DFT results

compound  symmetry  system  method  average distance from each atom to its closest neighbor [Å]  height difference between the highest and lowest nuclei in the film [Å]  minimum distance between any two atoms [Å]
tetragonal Co2 Ni1 Si6  I4/mmm  (100) surface, 3.8-Å-thick slab  PBEsol  2.277  2.062  2.258